Calculated properties

Task: estimate the r2SCAN meta-GGA result for Ti₂VSn (Cmcm).
Answer: electronic density of states near the Fermi level (within about 0.2 eV) 0.959 states/eV per atom

Q: What does WC give for NpIr₂Si₂ (P4/nmm) (+2.25% uniaxial strain along [001]) (remark: not the ground state)?
A: The electronic density of states near the Fermi level (within about 0.2 eV) is 1.854 states/eV per atom, the electron spin polarization in an energy window around E_F is 74.19 % and the largest atomic spin magnetic moment is 3.316 μ_B.

Task: estimate the SCAN result for Ir₇In (Fm3̄m) (remark: doubtful).
Answer: electronic density of states near the Fermi level (within about 0.2 eV) 0.731 states/eV per atom

Task: estimate the r²SCAN+rVV10 result for FeNiAl₂ (P4/mmm).
Answer: electronic density of states near the Fermi level (within about 0.2 eV) 0.470 states/eV per atom and average v_F 3.457 10⁵ m/s

Q: What does GGA-PBEsol give for Sb₄GaAs₅ (I4̄)?
A: The electronic density of states near the Fermi level (within about 0.2 eV) is 0.122 states/eV per atom.

Task: estimate the DFT-LDA result for hcp Cu (P63/mmc) (+4.5% biaxial strain in the (0001) plane).
Answer: electronic density of states near the Fermi level (within about 0.2 eV) 0.310 states/eV per atom, average v_F 9.621 10⁵ m/s and ΔE vs. the undeformed cell 37.67 meV per atom

Q: What does AM05 give for HfV₂N (P4/nmm)?
A: The electronic density of states near the Fermi level (within about 0.2 eV) is 0.798 states/eV per atom.

Task: estimate the MS2 result for Cr2Ir2CoNi (Pm).
Answer: electronic density of states near the Fermi level (within about 0.2 eV) 0.914 states/eV per atom

Task: estimate the r²SCAN+SOC result for Sr2TiOsO6 (Fm-3m).
Answer: electronic density of states near the Fermi level (within about 0.2 eV) 0.379 states/eV per atom

Task: estimate the TM result for In₂Sn₇ (P3̄1m).
Answer: electronic density of states near the Fermi level (within about 0.2 eV) 0.455 states/eV per atom

Task: estimate the r2SCAN meta-GGA result for Ni₃In₂Te₂ (C2/m) (+0.5% biaxial strain in the (100) plane).
Answer: electronic density of states near the Fermi level (within about 0.2 eV) 0.459 states/eV per atom, ΔE vs. the undeformed cell 0.317 meV per atom and ⟨σ_∥⟩ (tension positive) 0.579 GPa

Task: estimate the GGA-PBEsol result for LaTi₂B₂ (I4/mmm).
Answer: electronic density of states near the Fermi level (within about 0.2 eV) 0.801 states/eV per atom

Task: estimate the HSE06 hybrid DFT result for HfZr₄N₅ (I4/mmm) (+2.4% biaxial strain in the (001) plane).
Answer: electronic density of states near the Fermi level (within about 0.2 eV) 0.288 states/eV per atom

Q: What does GGA-PBEsol give for Au2NiIn (I4/mmm)?
A: The electronic density of states near the Fermi level (within about 0.2 eV) is 0.481 states/eV per atom and the average v_F is 7.792 10⁵ m/s.

Task: estimate the SCAN result for SrAlO₃ (Pm3̄m).
Answer: electronic density of states near the Fermi level (within about 0.2 eV) 0.740 states/eV per atom

Q: What does SCAN give for ZrNbSi₂Bi₂ (P4mm) (+2.4% uniaxial strain along [001], other dimensions held) (remark: doubtful)?
A: The electronic density of states near the Fermi level (within about 0.2 eV) is 0.309 states/eV per atom.

Q: What does r2SCAN meta-GGA give for BaSrHg₂P₂ (P3̄m1)?
A: The electronic density of states near the Fermi level (within about 0.2 eV) is 0.591 states/eV per atom.

Q: What does r2SCAN meta-GGA give for Ti₂V₂C₃ (R3̄m)?
A: The electronic density of states near the Fermi level (within about 0.2 eV) is 0.737 states/eV per atom.

Q: What does MS2 give for CoNi₃SiGe (P3m1) (at 3 GPa)?
A: The electronic density of states near the Fermi level (within about 0.2 eV) is 0.558 states/eV per atom.

Q: What does HSE06 hybrid DFT give for In₅P₂Sb₃ (Immm) (+3.38% shear strain between [100] and [001])?
A: The electronic density of states near the Fermi level (within about 0.2 eV) is 0.413 states/eV per atom.

Task: estimate the SCAN result for InBi2 (P6/mmm).
Answer: electronic density of states near the Fermi level (within about 0.2 eV) 0.493 states/eV per atom

Q: What does r²SCAN+SOC give for kotulskite (PdTe) (P6₃/mmc)?
A: The electronic density of states near the Fermi level (within about 0.2 eV) is 0.492 states/eV per atom and the average v_F is 5.519 10⁵ m/s.

Q: What does DFT-LDA give for WTa₅Ag₂ (P4̄m2)?
A: The electronic density of states near the Fermi level (within about 0.2 eV) is 1.412 states/eV per atom.

Q: What does GGA-PBEsol give for Ba2Zr2N5 (P4/mmm) (on the lattice of Ba2Zr2O5)?
A: The electronic density of states near the Fermi level (within about 0.2 eV) is 0.832 states/eV per atom, the G_VRH is 43.65 GPa, the E_VRH is 118.7 GPa, the stiffness matrix element C11 is 217.9 GPa, the stiffness matrix element C12 is 141.2 GPa and the stiffness matrix element C13 is 110.5 GPa.